Calculated properties

Crystal & Case & Functional & Remark & Result \\
\hline
bare Ta(110) surface & ordered monolayer of the phosphonic acid C11H23O3P (R-PO(OH)2 → RPO3H* + ½ H2, R = undec-10-enyl), Γ = 5.21 molecules nm⁻², 2/cell & r2SCAN+rVV10 on rev-vdW-DF2 geometries & not checked against measurements & reaction energy per molecule relative to the uncoated surface and gas-phase molecules (negative = favorable) -3.89 eV; substrate work function before coating 5.00 eV \\
bare Ir(111) surface & ordered monolayer of the alkyne C8H6 (R-C≡CH → RCC* + ½ H2, R = phenyl), Γ = 4.49 molecules nm⁻², 2/cell & r2SCAN+rVV10 on rev-vdW-DF2 geometries & not checked against measurements; a thicker slab probably binds a little more strongly & reaction energy per molecule relative to the uncoated surface and gas-phase molecules (negative = favorable) -2.26 eV \\
bare wurtzite ZnO(101̄0) & ordered monolayer of the phosphonic acid C12H11O3P (R-PO(OH)2 → RPO3H* + H*, R = biphenyl-4-yl, H* on a surface anion), Γ = 3.98 molecules nm⁻², 2/cell & r2SCAN+rVV10 on rev-vdW-DF2 geometries & not checked against measurements; protons moved, so the layer isn't quite the equation's product & reaction energy per molecule relative to the uncoated surface and gas-phase molecules (negative = favorable) -3.87 eV \\
bare Rh(111) surface & ordered monolayer of the sulfonic acid C6H6O3S (R-SO3H → RSO3* + ½ H2, R = phenyl), Γ = 4.02 molecules nm⁻², 2/cell & BEEF-vdW on rev-vdW-DF2 geometries & not checked against measurements & reaction energy per molecule relative to the uncoated surface and gas-phase molecules (negative = favorable) -1.06 eV; substrate work function before coating 5.36 eV \\
clean TiC(100) surface & ordered monolayer of the carboxylic acid C9H18O2 (R-COOH → RCOO* + ½ H2, R = octyl), Γ = 3.57 molecules nm⁻², 1/cell & rev-vdW-DF2 & not checked against measurements & reaction energy per molecule relative to the uncoated surface and gas-phase molecules (negative = favorable) -1.63 eV; area-normalized reaction energy with respect to the uncoated substrate and the vapor (negative values favorable) -5.8 eV/nm²; substrate work function before coating 4.68 eV \\
bare Ni(111) surface & ordered monolayer of the thiol C11H24S (R-SH → RS* + ½ H2, R = undecyl), Γ = 3.85 molecules nm⁻², 1/cell & r2SCAN+rVV10 on rev-vdW-DF2 geometries & not checked against measurements & reaction energy per molecule relative to the uncoated surface and gas-phase molecules (negative = favorable) -2.64 eV; substrate work function before coating 5.00 eV \\
bare Ru(0001) & ordered monolayer of the phosphonic acid C7H9O3P (R-PO(OH)2 → RPO3H* + ½ H2, R = benzyl), 3.97 molecules per nm², 2 per cell & optB88-vdW on rev-vdW-DF2 geometries & not checked against measurements & reaction energy per molecule relative to the uncoated surface and gas-phase molecules (negative = favorable) -2.70 eV \\
bare Au(111) surface & ordered monolayer of the alcohol C4H10O (R-OH → RO* + ½ H2, R = butyl), Γ = 4.58 molecules nm⁻², 1/cell & rev-vdW-DF2 & not checked against measurements; without the herringbone reconstruction & reaction energy per molecule relative to the uncoated surface and gas-phase molecules (negative = favorable) 0.56 eV; area-normalized reaction energy with respect to the uncoated substrate and the vapor (negative values favorable) 2.6 eV/nm²; substrate work function before coating 5.44 eV \\
H-capped Si(110) (every first-layer Si bearing a single H) & ordered monolayer of the alkene C6H12 (Si-H* + R-CH=CH2 → Si-CH2CH2R*, R = butyl), Γ = 3.19 molecules nm⁻², 2/cell & optB88-vdW on rev-vdW-DF2 geometries & not checked against measurements & reaction energy per molecule relative to the uncoated surface and gas-phase molecules (negative = favorable) -1.71 eV \\
bare TiO₂(110) in the rutile structure & ordered monolayer of the alcohol C18H38O (R-OH → RO* + H*, R = octadecyl, H* on a surface anion), Γ = 3.49 molecules nm⁻², 2/cell & r2SCAN+rVV10 on rev-vdW-DF2 geometries & not checked against measurements; sensitive to the slab's thickness; protons moved, so the layer isn't quite the equation's product & reaction energy per molecule relative to the uncoated surface and gas-phase molecules (negative = favorable) -2.79 eV \\
bare θ-TaN(0001), Ta termination & ordered monolayer of the phosphonic acid C12H27O3P (R-PO(OH)2 → RPO3H* + ½ H2, R = dodecyl), Γ = 3.84 molecules nm⁻², 2/cell & BEEF-vdW on rev-vdW-DF2 geometries & not checked against measurements; the uncoated surface has a lower, rebuilt form; a head's P has sunk onto the metal, so it's no plain phosphonate; a packing with broken molecules is lower, so the layer may not last; a proton has passed between the heads, so the equation gives their average form & reaction energy per molecule relative to the uncoated surface and gas-phase molecules (negative = favorable) -3.51 eV \\
bare Cu(110) surface & ordered monolayer of the phosphonic acid C4H11O3P (R-PO(OH)2 → RPO3H* + ½ H2, R = butyl), Γ = 3.19 molecules nm⁻², 2/cell & r2SCAN+rVV10 on rev-vdW-DF2 geometries & not checked against measurements; a thicker slab binds a little more weakly & reaction energy per molecule relative to the uncoated surface and gas-phase molecules (negative = favorable) -2.53 eV \\
bare Al(111) surface & ordered monolayer of the thiol C12H26S (R-SH → RS* + ½ H2, R = dodecyl), Γ = 4.84 molecules nm⁻², 1/cell & BEEF-vdW on rev-vdW-DF2 geometries & not checked against measurements; a thicker slab binds a little more weakly & reaction energy per molecule relative to the uncoated surface and gas-phase molecules (negative = favorable) -1.60 eV \\
bare (0001)-oriented α-Al₂O₃ substrate & ordered monolayer of the carboxylic acid C7HF5O2 (R-COOH → RCOO* + H*, R = pentafluorophenyl, H* on a surface anion), Γ = 2.56 molecules nm⁻², 1/cell & rev-vdW-DF2 & not checked against measurements & reaction energy per molecule relative to the uncoated surface and gas-phase molecules (negative = favorable) -2.65 eV; area-normalized reaction energy with respect to the uncoated substrate and the vapor (negative values favorable) -6.8 eV/nm² \\
(0001)-oriented β-Si₃N₄ functionalized with OH (6.0 nm⁻²) and NH (6.0 nm⁻²) & ordered monolayer of the aminosilane C15H36N2Si (O-H* + R-SiMe2(NMe2) → O-SiMe2R* + HNMe2, R = 11-aminoundecyl), Γ = 2 molecules nm⁻², 1/cell & BEEF-vdW on rev-vdW-DF2 geometries & not checked against measurements; the uncoated surface has a lower, rebuilt form & reaction energy per molecule relative to the uncoated surface and gas-phase molecules (negative = favorable) -1.59 eV \\
(0001) face of 4H-SiC fully covered with OH, one on each surface Si atom & ordered monolayer of the silanetriol C10H7F17O3Si (O-H* + R-Si(OH)3 → O-Si(OH)2R* + H2O, R = 1H,1H,2H,2H-perfluorodecyl), Γ = 3.49 molecules nm⁻², 2/cell & r2SCAN+rVV10 on rev-vdW-DF2 geometries & not checked against measurements; on the hexagonally stacked one of this polytype's two terraces; the silanes aren't cross-linked & reaction energy per molecule relative to the uncoated surface and gas-phase molecules (negative = favorable) -1.31 eV \\